Relaxed structures from a DFT study of S on Si's site next to interstitial Cl in Si (Fd-3m)

They can include metastable forms and reference structures, such as a clean host or a free molecule. Learned potentials proposed many of the starting structures, and made any amorphous part.

A periodic cell (ClSSi255, net moment 1 μB), relaxed in HSE06:
257
Lattice="-10.8781 10.8781 10.8781 10.8781 -10.8781 10.8781 10.8781 10.8781 -10.8781" pbc="T T T"
Si 9.525 9.524 -9.523
Si 10.907 8.187 -8.164
Si 8.165 10.88 -8.161
Si 9.561 6.848 -6.796
Si 6.803 9.526 -6.8
Si 6.803 14.942 -6.801
Si 5.462 5.49 -5.416
Si 8.172 8.178 -5.437
Si 8.162 13.592 -5.438
Si 5.443 16.29 -5.435
Si 9.536 4.086 -4.067
Si 6.817 6.833 -4.061
Si 12.24 6.789 -4.087
Si 4.078 9.526 -4.075
Si 9.523 9.527 -4.074
Si 6.78 12.238 -4.097
Si 4.076 14.942 -4.075
Si 4.117 4.21 -3.96
Si 13.589 5.376 -2.773
Si 5.448 2.739 -2.696
Si 8.162 5.443 -2.715
Si 2.709 5.521 -2.653
Si 10.877 8.145 -2.724
Si 5.441 8.178 -2.706
Si 2.717 10.88 -2.713
Si 8.134 10.885 -2.744
Si 5.439 13.592 -2.716
Si 14.978 6.705 -1.456
Si 4.081 1.367 -1.356
Si 12.241 4.045 -1.376
Si 1.359 4.089 -1.36
Si 17.688 4.063 -1.368
Si 9.526 6.784 -1.352
Si 1.354 9.524 -1.352
Si 6.804 9.527 -1.354
Si 12.259 9.476 -1.369
Si 4.081 12.235 -1.355
Si 9.498 12.219 -1.379
Si 1.356 14.949 -1.357
Si 6.803 14.951 -1.356
Si 4.076 17.672 -1.368
Si 6.81 4.086 -1.342
Si 4.082 6.848 -1.316
Si 13.599 7.993 -0.106
Si 10.827 10.805 -0.051
Si 2.714 2.725 -0.001
Si 8.151 2.7 0.005
Si 13.602 2.704 -0.005
Si 5.431 5.441 0.005
Si 10.863 5.375 -0.014
Si 16.32 5.415 -0.017
Si 8.153 8.145 -0.001
Si 2.714 8.186 0.029
Si 5.444 10.882 0.007
Si 2.72 13.597 0.002
Si 2.72 19.032 -0.005
Si 12.209 6.731 1.331
Si 4.066 -1.355 1.358
Si 9.514 -1.36 1.358
Si 6.787 1.347 1.361
Si 1.357 1.363 1.357
Si 12.235 1.354 1.357
Si 17.684 1.355 1.353
Si 9.502 4.045 1.364
Si -1.358 4.071 1.357
Si 4.073 4.078 1.362
Si 14.96 4.064 1.352
Si 1.357 6.799 1.363
Si 6.79 6.789 1.363
Si -1.364 9.515 1.363
Si 4.083 9.531 1.374
Si 9.508 9.476 1.381
Si 1.357 12.241 1.358
Si 6.805 12.242 1.36
Si -1.36 14.967 1.359
Si 4.081 14.958 1.358
Si 1.362 17.677 1.357
Si 5.424 -2.707 2.719
Si 10.877 -2.716 2.719
Si 16.322 -2.709 2.718
Si 2.716 0.008 2.718
Si 8.153 -0.005 2.721
Si 13.592 -0.003 2.714
Si 0.001 2.719 2.721
Si 5.417 2.699 2.718
Si 10.872 2.704 2.725
Si 16.319 2.71 2.714
Si 2.716 5.439 2.722
Si 8.104 5.376 2.712
Si 13.584 5.41 2.707
Si 10.771 7.993 2.721
Si -0.005 8.154 2.721
Si 5.439 8.156 2.723
Si -2.714 10.881 2.724
Si 2.717 10.886 2.716
Si 8.159 10.869 2.715
Si -0.001 13.603 2.715
Si 5.444 13.601 2.718
Si 2.722 16.317 2.717
Si -2.653 16.399 2.709
Si 9.516 -4.07 4.078
Si 14.965 -4.06 4.087
Si 6.793 -1.36 4.082
Si 12.23 -1.356 4.084
Si 1.374 -1.347 4.084
Si -1.355 1.357 4.081
Si 4.068 1.354 4.084
Si 9.51 1.351 4.086
Si 14.948 1.357 4.07
Si 6.764 4.042 4.085
Si 1.357 4.08 4.082
Si 12.229 4.064 4.083
Si 9.422 6.705 4.1
Si 14.956 6.748 4.078
Si -1.368 6.794 4.076
Si 4.078 6.797 4.081
Si 12.162 9.295 4.082
Si 1.357 9.523 4.067
Si 6.801 9.514 4.08
Si -1.356 12.245 4.081
Si 4.084 12.232 4.068
Si 1.362 14.956 4.074
Si -3.96 15.088 4.118
Si 10.882 -5.428 5.436
Si 2.722 -2.722 5.44
Si 8.159 -2.716 5.44
Si 13.595 -2.709 5.445
Si 0.006 0.004 5.444
Si 5.434 -0.001 5.443
Si 16.305 0.002 5.427
Si 2.718 2.722 5.445
Si 8.148 2.708 5.447
Si 13.591 2.71 5.442
Si -0.006 5.439 5.439
Si 5.438 5.436 5.442
Si 10.86 5.415 5.443
Si -2.728 8.154 5.438
Si 2.719 8.171 5.424
Si 8.155 8.154 5.443
Si -0.003 10.873 5.432
Si 5.442 10.877 5.434
Si -2.696 13.618 5.448
Si 2.718 13.577 5.418
Si 0.005 16.319 5.431
Si 10.864 -0.004 5.453
Si 13.623 8.105 5.456
Si -5.413 10.872 5.465
Si 9.568 9.526 6.749
Si 6.806 -4.078 6.796
Si 12.23 -4.06 6.805
Si 4.08 -1.364 6.801
Si 9.494 -1.353 6.82
Si 1.359 1.364 6.806
Si 6.784 1.358 6.811
Si 12.23 1.355 6.806
Si -1.357 4.073 6.803
Si 4.073 4.086 6.805
Si 9.51 4.063 6.811
Si -4.083 6.789 6.796
Si 1.352 6.824 6.775
Si 6.795 6.8 6.807
Si 12.227 6.775 6.804
Si -1.369 9.521 6.793
Si 4.082 9.518 6.794
Si 1.361 12.225 6.788
Si 6.811 12.236 6.785
Si -4.066 12.262 6.813
Si 4.085 14.92 6.765
Si 2.714 5.479 8.129
Si 10.883 8.16 8.147
Si 8.19 10.876 8.123
Si 5.447 13.586 8.149
Si 8.162 -5.443 8.155
Si 5.442 -2.724 8.155
Si 10.867 -2.709 8.167
Si 2.714 -0.009 8.16
Si 8.123 -0.002 8.19
Si 0.003 2.718 8.172
Si 5.427 2.719 8.171
Si 10.868 2.708 8.17
Si -2.719 5.435 8.16
Si 8.154 5.435 8.162
Si 13.594 5.424 8.159
Si -5.441 8.154 8.15
Si -0.007 8.165 8.153
Si 5.439 8.162 8.16
Si -8.154 10.881 8.165
Si -2.717 10.883 8.162
Si 2.721 10.873 8.153
Si 0.005 13.578 8.151
Si 9.51 -4.076 9.52
Si 4.058 1.358 9.528
Si 9.502 1.357 9.533
Si 1.363 4.126 9.487
Si 6.789 4.082 9.526
Si -1.362 6.804 9.516
Si 4.077 6.808 9.517
Si 9.519 6.802 9.511
Si -9.516 9.515 9.515
Si -4.086 9.521 9.51
Si 1.358 9.518 9.515
Si 6.82 9.525 9.495
Si -1.359 12.232 9.52
Si 4.086 12.229 9.51
Si 6.748 -1.352 9.569
Si 2.733 2.793 10.832
Si 8.17 -8.17 10.868
Si 10.871 -5.437 10.88
Si 8.147 -2.718 10.884
Si 10.87 0.002 10.884
Si -2.707 2.718 10.882
Si 8.143 2.722 10.89
Si -5.44 5.439 10.873
Si -0.001 5.45 10.877
Si 5.436 5.45 10.883
Si 10.88 5.441 10.872
Si -2.726 8.165 10.872
Si 2.719 8.162 10.878
Si 8.166 8.169 10.868
Si -5.447 10.873 10.876
Si -0.001 10.874 10.877
Si 5.452 10.874 10.865
Si 5.368 0.017 10.955
Si 0.999 1.682 11.878
Si 6.804 -4.103 12.228
Si 4.081 -1.583 12.163
Si -1.392 4.126 12.242
Si -4.104 6.824 12.231
Si 1.36 6.805 12.239
Si 6.804 6.818 12.23
Si 4.084 9.522 12.231
Si 6.789 1.373 12.277
Si 4.099 4.094 12.268
S 2.098 -1.225 12.977
Si 8.159 -5.455 13.594
Si 5.456 -2.773 13.624
Si -0.047 2.793 13.611
Si 5.602 2.884 13.643
Si -2.75 5.479 13.593
Si 2.728 5.458 13.607
Cl 2.931 1.279 13.811
Si 6.798 -1.358 14.95
Si -1.35 1.358 14.937
Si -4.074 4.086 14.952
Si 1.389 4.094 14.977
Si -6.798 6.797 14.957
Si 4.371 1.745 15.25
Si 0.076 0.017 16.246
Si -2.707 2.719 16.306
Si -5.437 5.436 16.316
Si 2.764 2.884 16.481
Si 4.071 -1.358 17.677
Si 1.399 1.373 17.668
Si -1.352 4.082 17.668
Si 0.011 2.722 19.022
Si -1.346 1.357 20.38
Si 0.005 0.002 21.749

A periodic cell (ClSSi255, charge +1), relaxed in DD-r2SCAN (8.5% exact exchange):
257
Lattice="-10.8755 10.8755 10.8755 10.8755 -10.8755 10.8755 10.8755 10.8755 -10.8755" pbc="T T T"
Si 10.873 10.872 -10.872
Si 12.231 9.509 -6.797
Si 9.52 12.224 -6.803
Si 6.806 14.932 -6.808
Si 8.152 13.58 -5.454
Si 10.878 5.445 -5.429
Si 8.153 8.148 -5.439
Si 10.873 10.869 -5.441
Si 5.462 16.266 -5.413
Si 9.52 4.085 -4.077
Si 14.955 4.093 -4.061
Si 6.793 6.788 -4.082
Si 12.235 6.809 -4.066
Si 9.512 9.513 -4.081
Si 6.746 12.236 -4.13
Si 4.067 14.932 -4.069
Si 8.077 10.868 -2.798
Si 5.442 2.719 -2.712
Si 10.88 2.723 -2.717
Si 8.159 5.441 -2.717
Si 13.596 5.461 -2.693
Si 5.436 8.148 -2.722
Si 10.88 8.17 -2.701
Si 5.421 13.58 -2.723
Si 2.724 16.261 -2.666
Si 9.378 12.286 -1.497
Si 4.083 1.364 -1.351
Si 1.364 4.075 -1.362
Si 6.799 4.085 -1.355
Si 12.24 4.082 -1.356
Si 17.674 4.074 -1.366
Si 4.079 6.78 -1.374
Si 9.521 6.802 -1.355
Si 6.795 9.513 -1.363
Si 4.072 12.224 -1.356
Si 6.759 14.973 -1.378
Si 1.355 20.387 -1.351
Si 9.548 1.367 -1.327
Si 1.352 14.922 -1.327
Si 4.067 17.663 -1.337
Si 10.702 10.939 -0.173
Si 5.437 0.008 0.01
Si 10.893 -0.001 0.018
Si 2.722 2.722 0.004
Si 8.159 2.723 0.005
Si 13.598 2.716 -0.003
Si 19.034 2.714 -0.003
Si 0.005 5.436 -0.003
Si 5.446 5.445 0.003
Si 10.876 5.436 0.001
Si 2.722 8.146 -0.011
Si 8.174 8.17 0.005
Si 0.003 10.872 -0.003
Si 5.435 10.869 -0.002
Si 2.72 13.577 0.018
Si 8.104 13.622 -0.028
Si -0.004 16.311 0.005
Si 5.421 16.318 0.014
Si 2.711 19.033 0.011
Si 9.532 9.566 1.349
Si 9.52 -1.353 1.37
Si 4.062 -1.343 1.362
Si 1.366 1.353 1.358
Si 6.801 1.365 1.366
Si 12.241 1.361 1.366
Si 17.676 1.353 1.354
Si -1.327 4.046 1.352
Si 4.087 4.082 1.36
Si 9.519 4.082 1.364
Si 14.958 4.071 1.355
Si 1.366 6.794 1.354
Si 6.81 6.809 1.36
Si 12.246 6.777 1.37
Si -1.352 9.512 1.355
Si 4.079 9.509 1.356
Si 1.358 12.229 1.366
Si 6.785 12.244 1.351
Si -1.363 14.951 1.364
Si 4.072 14.95 1.37
Si 1.354 17.669 1.366
Si 5.407 -2.688 2.728
Si 10.873 -2.716 2.726
Si 2.714 0.005 2.725
Si 8.156 0.003 2.726
Si 13.589 -0.006 2.714
Si 19.031 -0.007 2.716
Si 0.018 2.701 2.72
Si 5.448 2.73 2.723
Si 10.873 2.716 2.723
Si 16.312 2.709 2.711
Si -2.666 5.385 2.724
Si 2.726 5.439 2.716
Si 13.607 5.418 2.732
Si 8.183 5.461 2.721
Si 0.01 8.158 2.711
Si 5.443 8.158 2.716
Si 10.939 8.202 2.696
Si -2.7 10.863 2.732
Si 2.725 10.881 2.714
Si 8.146 10.885 2.709
Si 0.003 13.597 2.723
Si 5.435 13.597 2.726
Si 2.716 16.314 2.726
Si -0.011 19.022 2.723
Si 4.075 -4.076 4.084
Si 9.512 -4.076 4.081
Si 6.795 -1.356 4.084
Si 12.231 -1.36 4.085
Si 17.671 -1.365 4.075
Si 4.085 1.364 4.079
Si 9.512 1.359 4.087
Si 14.937 1.357 4.062
Si 1.37 4.075 4.072
Si 6.815 4.093 4.079
Si 12.23 4.071 4.083
Si 14.987 6.733 4.112
Si -1.337 6.788 4.067
Si 4.084 6.799 4.075
Si 9.555 6.835 4.077
Si -4.014 9.483 4.112
Si 1.362 9.533 4.062
Si 6.799 9.52 4.074
Si -1.352 12.24 4.083
Si 4.079 12.239 4.085
Si 1.36 14.958 4.087
Si -1.374 17.655 4.079
Si 12.329 9.367 4.228
Si 5.436 -5.435 5.447
Si 2.716 -2.718 5.443
Si 8.154 -2.717 5.447
Si 13.592 -2.724 5.437
Si 5.437 0.003 5.443
Si 10.865 -0.003 5.448
Si 16.282 -0.009 5.407
Si 2.726 2.722 5.435
Si 8.15 2.716 5.446
Si 13.586 2.709 5.437
Si 0.014 5.442 5.421
Si 5.447 5.441 5.436
Si 10.875 5.432 5.442
Si 2.728 8.188 5.406
Si 8.167 8.166 5.429
Si 0.01 10.884 5.437
Si 5.443 10.878 5.437
Si -2.713 13.595 5.442
Si 2.722 13.606 5.448
Si -2.671 8.133 5.462
Si 13.643 8.009 5.586
Si -5.29 10.827 5.586
Si 1.358 6.849 6.745
Si 6.793 -4.074 6.807
Si 12.235 -4.091 6.786
Si 4.074 -1.355 6.799
Si 9.501 -1.36 6.815
Si 14.95 -1.365 6.795
Si 1.351 1.368 6.785
Si 6.786 1.36 6.81
Si 12.23 1.353 6.801
Si -1.379 4.098 6.759
Si 4.081 4.083 6.795
Si 9.509 4.074 6.799
Si -4.073 6.792 6.802
Si 6.807 6.801 6.794
Si -1.337 9.527 6.807
Si 4.084 9.52 6.795
Si 9.555 9.518 6.76
Si 1.366 12.241 6.801
Si 6.81 12.235 6.786
Si 12.218 6.711 6.883
Si -6.764 9.483 6.862
Si -3.993 12.252 6.883
Si 13.596 -5.464 8.134
Si 2.709 0.01 8.147
Si -0.028 2.747 8.104
Si 2.726 5.519 8.076
Si 8.183 10.874 8.134
Si 10.876 -8.157 8.159
Si 8.159 -5.44 8.154
Si 5.429 -2.71 8.168
Si 10.878 -2.727 8.15
Si 8.133 -0.001 8.183
Si 13.591 -0.007 8.156
Si 5.425 2.714 8.175
Si 10.872 2.714 8.159
Si -2.721 5.44 8.155
Si 8.154 5.436 8.159
Si -5.414 8.133 8.204
Si 0.014 8.173 8.153
Si 5.447 8.159 8.154
Si 10.875 8.152 8.163
Si -8.144 10.863 8.176
Si -2.666 10.871 8.209
Si 2.726 10.879 8.156
Si 5.446 13.592 8.15
Si 1.308 4.218 9.376
Si 9.52 -4.08 9.509
Si 12.235 -1.368 9.512
Si 1.349 -1.31 9.532
Si 4.028 1.37 9.532
Si 9.513 1.355 9.519
Si 6.793 4.074 9.521
Si -1.379 6.836 9.497
Si 4.081 6.8 9.512
Si 9.509 6.796 9.52
Si -4.069 9.527 9.538
Si 1.37 9.523 9.52
Si 6.815 9.515 9.501
Si 4.087 12.235 9.513
Si 4.077 -4.041 9.555
Si 6.759 -1.358 9.555
Si 2.655 2.895 10.7
Si -0.028 5.49 10.848
Si 5.442 -5.444 10.875
Si 2.696 -2.673 10.939
Si 8.163 -2.723 10.875
Si 5.392 0.023 10.939
Si 8.159 2.718 10.877
Si 5.425 5.42 10.88
Si 8.15 8.148 10.878
Si -2.723 8.173 10.89
Si 2.726 8.16 10.873
Si 5.448 10.872 10.865
Si 0.896 1.824 11.77
Si 6.883 -4.164 12.219
Si 6.817 1.349 12.246
Si 4.028 4.062 12.224
Si -1.496 4.215 12.184
Si -4.129 6.848 12.234
Si 1.351 6.81 12.226
Si 6.786 6.785 12.235
Si 4.085 9.516 12.231
Si 9.512 9.508 12.235
Si 4.228 -1.509 12.329
Cl 2.086 0.646 12.939
Si -0.172 2.891 13.532
Si 5.585 -2.867 13.644
Si 5.392 2.656 13.571
Si 2.709 5.448 13.585
Si 8.133 5.412 13.596
Si -2.798 5.517 13.602
Si 5.437 8.151 13.592
S 3.585 -0.867 14.463
Si -1.344 1.37 14.905
Si 1.349 4.062 14.905
Si 4.074 6.795 14.95
Si 6.759 4.04 14.952
Si -4.081 4.082 14.957
Si 4.227 1.266 15.104
Si 0.063 0.024 16.268
Si -2.701 2.714 16.301
Si 2.696 2.656 16.268
Si 0.005 5.42 16.301
Si 5.429 5.427 16.305
Si 4.077 4.04 17.636
Si 1.37 1.349 17.694
Si -1.355 4.074 17.668
Si -1.356 1.355 20.389

A periodic cell (ClSSi255, net moment 1 μB), relaxed in DD-r2SCAN (8.5% exact exchange):
257
Lattice="-10.8755 10.8755 10.8755 10.8755 -10.8755 10.8755 10.8755 10.8755 -10.8755" pbc="T T T"
Si 9.524 9.522 -9.52
Si 10.904 8.184 -8.161
Si 8.163 10.877 -8.158
Si 9.559 6.846 -6.793
Si 6.801 9.524 -6.797
Si 6.801 14.939 -6.799
Si 5.462 5.489 -5.413
Si 8.171 8.177 -5.435
Si 8.16 13.589 -5.437
Si 5.441 16.287 -5.434
Si 9.534 4.085 -4.065
Si 6.816 6.832 -4.059
Si 12.238 6.787 -4.086
Si 4.077 9.524 -4.073
Si 9.522 9.524 -4.072
Si 6.779 12.235 -4.096
Si 4.075 14.939 -4.074
Si 4.117 4.209 -3.959
Si 13.587 5.375 -2.771
Si 5.447 2.739 -2.694
Si 8.161 5.441 -2.714
Si 2.709 5.518 -2.652
Si 10.875 8.142 -2.723
Si 5.439 8.177 -2.704
Si 2.716 10.877 -2.712
Si 8.132 10.882 -2.743
Si 5.438 13.589 -2.715
Si 2.716 16.296 -2.716
Si 14.975 6.703 -1.455
Si 4.08 1.367 -1.355
Si 12.239 4.043 -1.376
Si 1.359 4.088 -1.358
Si 17.685 4.062 -1.367
Si 9.524 6.782 -1.351
Si 1.355 9.522 -1.351
Si 6.802 9.524 -1.353
Si 12.255 9.475 -1.369
Si 4.08 12.232 -1.354
Si 9.494 12.218 -1.381
Si 1.356 14.944 -1.355
Si 6.8 14.948 -1.356
Si 4.075 17.668 -1.366
Si 6.809 4.085 -1.341
Si 4.081 6.846 -1.315
Si 13.596 7.99 -0.107
Si 10.822 10.807 -0.052
Si 2.714 2.724 0
Si 8.148 2.699 0.006
Si 13.6 2.703 -0.005
Si 5.43 5.44 0.007
Si 10.859 5.37 -0.016
Si 16.318 5.413 -0.016
Si 8.152 8.142 0
Si 2.714 8.184 0.029
Si -0.008 10.877 0.007
Si 5.443 10.879 0.008
Si 2.72 13.593 0.003
Si 2.72 19.028 -0.004
Si 12.203 6.725 1.329
Si 4.066 -1.355 1.358
Si 9.513 -1.36 1.359
Si 6.786 1.346 1.362
Si 1.358 1.362 1.358
Si 12.232 1.354 1.358
Si 17.68 1.355 1.353
Si 9.499 4.043 1.364
Si -1.356 4.069 1.357
Si 4.073 4.077 1.363
Si 14.957 4.064 1.352
Si 1.357 6.797 1.363
Si 6.789 6.787 1.363
Si -1.363 9.513 1.363
Si 4.083 9.529 1.375
Si 9.506 9.475 1.381
Si 1.357 12.238 1.359
Si 6.804 12.239 1.361
Si -1.359 14.964 1.36
Si 4.081 14.954 1.358
Si 1.362 17.673 1.358
Si 5.423 -2.706 2.72
Si 10.875 -2.715 2.719
Si 16.319 -2.708 2.718
Si 2.716 0.007 2.718
Si 8.151 -0.005 2.722
Si 13.589 -0.003 2.715
Si 0.002 2.717 2.721
Si 5.416 2.698 2.719
Si 10.87 2.703 2.725
Si 16.316 2.709 2.713
Si -2.716 5.421 2.717
Si 2.716 5.437 2.722
Si 8.103 5.375 2.712
Si 13.581 5.409 2.706
Si 10.768 7.99 2.721
Si -0.005 8.152 2.721
Si 5.438 8.154 2.723
Si -2.713 10.879 2.725
Si 2.717 10.883 2.717
Si 8.158 10.867 2.715
Si -0.001 13.6 2.715
Si 5.443 13.597 2.718
Si 2.722 16.313 2.717
Si -2.653 16.394 2.71
Si 4.08 -4.08 4.079
Si 9.514 -4.069 4.077
Si 14.961 -4.06 4.087
Si 6.792 -1.36 4.082
Si 12.228 -1.356 4.084
Si 1.374 -1.347 4.084
Si -1.354 1.357 4.081
Si 4.067 1.353 4.084
Si 9.508 1.35 4.086
Si 14.945 1.357 4.07
Si 6.764 4.041 4.085
Si 1.358 4.079 4.082
Si 12.227 4.064 4.082
Si 9.42 6.703 4.1
Si 14.952 6.749 4.077
Si -1.367 6.792 4.076
Si 4.078 6.795 4.081
Si 12.158 9.29 4.089
Si 1.358 9.52 4.067
Si 6.8 9.512 4.08
Si -1.355 12.242 4.081
Si 4.083 12.229 4.068
Si 1.362 14.952 4.073
Si -3.959 15.084 4.118
Si 10.88 -5.427 5.436
Si 2.722 -2.722 5.439
Si 8.158 -2.715 5.439
Si 13.593 -2.708 5.444
Si 0.007 0.004 5.444
Si 5.433 -0.001 5.442
Si 16.301 0.002 5.427
Si 2.717 2.722 5.444
Si 8.146 2.707 5.447
Si 13.588 2.709 5.441
Si -0.005 5.438 5.438
Si 5.437 5.435 5.442
Si 10.858 5.413 5.443
Si -2.727 8.152 5.437
Si 2.719 8.169 5.424
Si 8.153 8.152 5.443
Si -0.002 10.87 5.431
Si 5.441 10.874 5.434
Si -2.695 13.614 5.448
Si 2.718 13.574 5.417
Si 0.006 16.315 5.431
Si 10.863 -0.004 5.452
Si 13.62 8.102 5.46
Si -5.411 10.87 5.466
Si 9.566 9.524 6.749
Si 6.805 -4.077 6.795
Si 12.228 -4.059 6.804
Si 4.079 -1.363 6.801
Si 9.493 -1.353 6.819
Si 1.36 1.364 6.805
Si 6.783 1.357 6.811
Si 12.228 1.355 6.805
Si -1.357 4.073 6.801
Si 4.073 4.085 6.804
Si 9.508 4.062 6.81
Si -4.083 6.787 6.794
Si 1.353 6.821 6.775
Si 6.794 6.799 6.806
Si 12.225 6.771 6.806
Si -1.367 9.519 6.792
Si 4.081 9.516 6.793
Si 1.361 12.222 6.787
Si 6.81 12.233 6.784
Si -4.063 12.258 6.814
Si 4.084 14.917 6.764
Si 2.715 5.477 8.128
Si -5.439 8.152 8.149
Si 10.881 8.158 8.147
Si 8.188 10.873 8.123
Si 0.005 13.574 8.149
Si 5.446 13.582 8.147
Si 8.16 -5.442 8.154
Si 5.442 -2.723 8.154
Si 10.865 -2.709 8.165
Si 2.714 -0.009 8.159
Si 8.122 -0.002 8.189
Si 0.002 2.718 8.168
Si 5.426 2.718 8.171
Si 10.865 2.707 8.169
Si -2.718 5.434 8.158
Si 8.153 5.434 8.161
Si -0.006 8.163 8.151
Si 5.438 8.16 8.159
Si -8.152 10.879 8.163
Si -2.715 10.88 8.161
Si 2.721 10.87 8.152
Si 9.509 -4.075 9.518
Si 4.056 1.358 9.528
Si 9.5 1.357 9.532
Si 1.362 4.127 9.484
Si 6.788 4.081 9.525
Si -1.362 6.804 9.514
Si 4.077 6.807 9.515
Si 9.517 6.8 9.51
Si -9.513 9.513 9.513
Si -4.085 9.519 9.509
Si 1.358 9.516 9.513
Si 6.818 9.522 9.494
Si -1.358 12.229 9.519
Si 4.085 12.226 9.509
Si 6.748 -1.352 9.567
Si 2.728 2.791 10.83
Si 8.168 -8.168 10.866
Si 10.87 -5.436 10.879
Si 8.146 -2.718 10.882
Si -2.708 2.718 10.879
Si 8.142 2.721 10.889
Si -5.439 5.438 10.871
Si 5.435 5.448 10.881
Si 10.878 5.44 10.87
Si -0.002 5.45 10.875
Si -2.725 8.163 10.87
Si 2.718 8.16 10.876
Si 8.164 8.167 10.866
Si -10.87 10.877 10.869
Si -5.445 10.87 10.874
Si -0.001 10.872 10.876
Si 5.451 10.872 10.863
Si 5.368 0.018 10.953
Si 1.01 1.669 11.887
Si 6.805 -4.105 12.226
Si 4.088 -1.586 12.159
Si -1.392 4.127 12.239
Si -4.102 6.821 12.229
Si 1.361 6.803 12.237
Si 6.803 6.816 12.229
Si 4.083 9.52 12.229
Si 6.788 1.373 12.276
Si 4.097 4.093 12.264
S 2.113 -1.249 12.99
Si 5.459 -2.774 13.62
Si -0.046 2.791 13.604
Si 5.601 2.884 13.642
Si -2.749 5.477 13.591
Si 2.728 5.456 13.604
Cl 2.937 1.259 13.814
Si 6.797 -1.357 14.947
Si -1.348 1.358 14.932
Si -4.072 4.085 14.949
Si 1.388 4.093 14.974
Si 4.372 1.742 15.248
Si 0.076 0.018 16.244
Si -2.706 2.718 16.302
Si -5.435 5.435 16.313
Si 2.765 2.883 16.477
Si 4.071 -1.357 17.674
Si 1.4 1.373 17.664
Si -1.351 4.081 17.665
Si 0.012 2.721 19.018
Si -1.345 1.357 20.376
